Simulation summary

Crystal; Method; Remark; Branching fraction of the additive-assisted channel in nitride etching; log10 of the nitride selectivity
HF with HCO₂H additive (225 °C, 3000 Pa); B3LYP-D3(BJ) saddle energies with OrbMol vibrations in Eyring rates; the pressure is the additive's, beside 1,000 Pa of HF; 0.98; 4.73